DFT (r2SCAN) gives an O atom (bonded to 4 Zn; 3.32 Å from the defect) at interstitial H (charge -1; as H on metal; nearest metals Zn at 1.6 Å, Zn at 1.8 Å, Ga at 3.2 Å, Ga at 3.4 Å and Zn at 3.5 Å) in amorphous Ga-Zn oxide (Ga:Zn = 1:2) (remark: not checked against measurements; a learned potential made the glass; usually not the lowest form at this charge; includes a lasting rearrangement of the glass; without the cell's charged background, about 0.2 eV higher per unit of positive charge; with the core hole its sign may differ) an O 1s XPS binding energy shift (initial-state approximation) referenced to the mean of all O sites in the defect-free film of -0.40 eV and an initial-state contribution to the O 1s binding energy shift, referenced to the same atom with no defect present of -0.46 eV. ωB97X-D3(BJ) gives the saddle point for the gas-phase Ti(CH3O)3F + CH3OH → Ti(CH3O)4 + HF protonolysis reaction (reaction path with spin multiplicity 1) an imaginary frequency ν‡ (absolute value) of 342 1/cm and a total Hirshfeld charge of the reactant 1 fragment of -0.05 e. r²SCAN on HSE06 geometries gives the Au_{Si}-S_{Si} complex in Si (charge +1, spin 1, about C3v symmetry, nucleus: Si with 3 Si at 2.33 to 2.34 Å and 1 Au at 2.40 Å, 2.4 Å from the atom with the most spin, mean of 3 alike) (remark: the ground state is unsure) an integrated spin magnetization in the atom's Voronoi volume of 0.247 electrons. RPBE//rev-vdW-DF2 gives SiH2I2 adsorbed on Ru/Si-terminated CsCl-type RuSi(110) precovered with 14.4 Si per nm² (0.97 nm² cell) (remark: the same calculation in rev-vdW-DF2 missed its lab check on clean surfaces; it may split as it lands; it binds differently on the clean surface) an adsorption energy relative to that on the clean surface (positive = destabilized) of 1.02 eV. r²SCAN+rVV10 gives the AbC CaB stacking of parallel CdCl2 on ZrSe2 (stacking notation starts at the bottom, capitals mark anions, common in-plane lattice imposed on the layers) (remark: not checked against measurements) a relative energy with respect to AbC AbC stacking of 66.14 meV per unit cell, a van der Waals gap (distance between facing atomic planes) of 3.706 angstrom and an electrostatic potential difference (vacuum above minus vacuum below) of 76.3 mV. r²SCAN+rVV10 predicts that a free-standing (101) film of 6 cation layers cut from rutile (P42/mnm) GeO2 (2×1 cell, with 2 × (O replaced by NH) on each face per 46 Å² cell) (remark: not checked against measurements) has a mean QTAIM charge of the cations in cation plane 1 from the surface (top and bottom averaged) of 2.41 e, a mean QTAIM charge of the cations in cation plane 2 from the surface (top and bottom averaged) of 2.58 e and a mean QTAIM charge of the cations in cation plane 3 from the surface (top and bottom averaged) of 2.59 e. DFT (LDA) predicts that monoclinic P21/c Hf0.75Zr0.25O2 with 3.12% cation-site Ca doping and 1.56% of O sites vacant for charge compensation (fully relaxed, single Hf23Zr8CaO63 SQS) (remark: not checked against measurements) has an average high-frequency dielectric constant ε∞ of 4.99. RPBE on r²SCAN geometries gives cobalt diffusion via vacancies in TaN (P-62m) (substitutional on the Ta site, paired with a Ta vacancy, chemical potentials limited by the elemental phases or spontaneous vacancy formation, competing compounds neglected) (remark: the same calculation in r2SCAN missed its lab check; may not be converged with the cell's size; a lower path may be missing; diffusion in real samples may be far faster) a Ta-rich activation energy for diffusion via equilibrium vacancies of 5.47 eV and a N-rich activation energy for diffusion via equilibrium vacancies of 3.50 eV. HISS predicts that B_{i} in BN (F-43m) (spin state with total moment 0 μB for defect charge +3 and 1 μB for defect charge +2) (remark: one charge is never the lowest (negative U); from an extrapolated curve; such values missed their lab check) has a reorganization energy in charge state +2, from the optimized geometry of charge state +3 of 2.96 eV. HSE06 (partly with r²SCAN force constants) + T-matrix gives C_{O} in β-Ga2O3 (threefold-coordinated O site with two tetrahedral Ga neighbors, neutral charge state, C relaxed off-center) (remark: not checked against measurements) a f_res,min from the phonon scattering phase shifts, sharp or broad resonance of 5.8 THz. PBE0-D3(BJ)/SMD//B3LYP-D4 with 12 explicit outer waters gives the aqueous half-reaction [Ru(HO2)2(H2O)4]²⁺ + e⁻ ⇌ [Ru(HO2)2(H2O)4]⁺ (ligand, in any protonation state: peroxide) (remark: the method's mean absolute error on like measurements is 0.19 V; a ligand is largely a radical, so the oxidation state is only formal) an E⁰ vs. standard hydrogen electrode of 0.99 V. ωB97M-V//r²SCAN+rVV10 gives the reaction YBr* + F* + SiBr4(g) → YBr2* + SiFBr3(g) at a top Y atom (originally bonded to 8 F) on (010) facet of YF3 (1.66 nm² surface cell) (remark: not checked against measurements) an energy of reaction for ligand uptake of -0.52 eV. DD-r²SCAN gives Rh_{i} in GaAs (spin state with total moment 1 μB for defect charge 0 and 0 μB for defect charge -1) a ΔQ in the one-dimensional configuration coordinate diagram (0/-1) of 8.00 amu^½ Å and a peak atomic displacement for the 0/-1 charge-state pair of 0.71 angstrom. rev-vdW-DF2 gives CH2CCH adsorbed on Al/Cu-terminated η2-CuAl(001) (axes b < c < a) a net Bader charge of the adsorbate of -1.98 e, a ΔWF on adsorption, 1.23 nm² per adsorbate of 0.06 eV and a highest-frequency harmonic mode of the adsorbate of 3029 1/cm. detailed balance with unit sticking on optB88-vdW//rev-vdW-DF2 predicts that AlH(CH3)2 adsorbed on Al-terminated NiAl(100) (remark: the same calculation in rev-vdW-DF2 missed its lab check on binding energies; some starts fell apart, so it may be short-lived) has a log₁₀ of the desorption rate coefficient in s⁻¹ at 200 °C of -4.4, a log₁₀ of the desorption rate coefficient in s⁻¹ at 300 °C of -0.6 and a log₁₀ of the desorption rate coefficient in s⁻¹ at 400 °C of 2.1. r²SCAN+rVV10 predicts that perovskite-phase BaTiO3 with Ta occupying 1 of the Ti sites and N occupying 1 of the O sites in 8 formula units (space group Cm, lowest-energy configuration sampled, fully relaxed at zero pressure) (remark: not checked against measurements) has an average distance from Ba to its bonded neighbors of 2.839 angstrom, a minimum bond length around Ba of 2.755 angstrom, an effective coordination number (ECoN) of Ba of 11.9, a maximum atomic displacement of Ba relative to its ideal position of 0.13 angstrom, an average distance from Ti to its bonded neighbors of 1.953 angstrom and a minimum bond length around Ti of 1.849 angstrom. LC-ωPBE-D3(BJ)/SMD//B3LYP-D4 gives OH⁻-mediated Ge–O bond cleavage in the GeF3-OSi(OH)3 cluster model of germanium silicate in aqueous solution (1 M etchant, 3 more waters treated explicitly, associative channel) (remark: this method missed its lab check; in ωB97M-V/SMD it lies below a neighboring minimum, so is no barrier from that side) a free energy of the second transition state (2 hydrogen transfers) with respect to the isolated reactants at 25 °C of -63.7 kJ/mol, a ΔG(TS4) vs. separated reactants (2 H transfers, 25 °C) of -91.2 kJ/mol and a Gibbs free energy of TS5 (H transfer) relative to the separated reactants at 25 °C of -96.2 kJ/mol. rev-vdW-DF2 predicts that an ordered monolayer of the carboxylic acid C13H23F3O2 (R-COOH → RCOO* + ½ H2, R = 12,12,12-trifluorododecyl) on pristine Rh(111) (4.02 molecules/nm², 1 per cell) (remark: this kind of calculation missed its lab check; such tilts were far too large) has a tilt angle of the tails relative to the surface normal of 44 °. DFT (r2SCAN) gives the La_{Al}-Mg_{Al} complex in α-Al2O3 (charge state -1) an O QTAIM charge (single atom, 2.7 Å from the defect centre, higher-valued of 2 site types there) of -1.58 e, an average Bader charge of 2 O atoms 2.9 Å from the defect center of -1.64 e, an O QTAIM charge (single atom, 3.4 Å from the defect centre, lower-valued of 2 site types there) of -1.66 e, an O QTAIM charge (single atom, 3.4 Å from the defect centre, higher-valued of 2 site types there) of -1.58 e, a net atomic charge from Bader analysis for one O atom 3.5 Å from the center of the defect of -1.63 e and a net atomic charge from Bader analysis for one O atom 4.0 Å from the center of the defect of -1.63 e. DFT-PBEsol gives the band of the Hf-O stretch of OH bonded to Hf (mixed with the bend of OH bonded to Hf; the lower in wavenumber of 2 such; one mode per cell) at the reacting site before the step Hf-O-H* + SiMe3(NMe2) → Hf-O-SiMe3* + HNMe2 (earlier: HfCl4 binds at O-H and loses Cl as HCl, then H2O replaces the grafted group's Cl with OH, releasing HCl (three times)) on hydroxylated (101) face of α-cristobalite SiO2 with 4.9 OH nm⁻² present as single silanols (cell area 1.6 nm²) (remark: not checked against measurements; less sure, as it couples to atoms that were held) an integrated IR absorption intensity per cell, polarised along the surface normal of 0.7 km/mol. r²SCAN+rVV10 predicts that diamond(100)-(2×1), with one H on each dimer atom, after replacing 7.9 H per nm² by Br (1.01 nm² surface cell) has a number of severed backbonds in the slab cell of 0. r²SCAN+rVV10//rev-vdW-DF2 predicts that the reaction MoOF4* → MoF4* + O* on Mo(110) precovered with 10.7 O per nm² (1.12 nm² cell) (remark: the same calculation in rev-vdW-DF2 missed its lab check on clean surfaces' barriers; the layer has a lower arrangement that the search missed; the layer rearranges into a higher form than its reference, and a lower one may exist) has an ETS relative to the gas-phase reactant of -1.26 eV and a transition-state energy relative to that on the clean surface, both referenced to the gas phase of 2.81 eV. DFT (r2SCAN) predicts that N migration by the interstitial mechanism in Ta2C (P-3m1) (at the highest saddle for diffusion within the (001) plane, N next to 3 Ta) has a shortest N-Ta interatomic distance of 1.91 angstrom, a separation of the nitrogen atom from the closest ideal N-neighboring tantalum lattice site of 1.73 angstrom and a nitrogen hopping distance of 1.86 angstrom. r²SCAN+rVV10 predicts that AlN with dual cation substitution by Mg (16.7%) and Ti (16.7%) in the layered-hexagonal (h-BN-type) phase, layers held planar (lattice-matched in plane to wurtzite (0001), biaxially strained by -3%, one SQS supercell (Al32Mg8Ti8N48)) has a N effective coordination number of 3.3 and a mean bond length at N sites of 1.802 angstrom.